- rhombohedral Ba2PCl in R-3m, rhombohedral: LDA theoretical minimum vertical band gap 0.846 eV
- tetragonal intermetallic FeAg2Cu in P4/mmm, tetragonal: PET-OMat-S (machine-learned potential) Voigt–Reuss–Hill shear modulus 37.04 GPa, isotropic Young's modulus in the Voigt–Reuss–Hill (VRH) scheme 100.0 GPa, C11 183.1 GPa, C12 65.58 GPa, C13 92.82 GPa, C33 136.8 GPa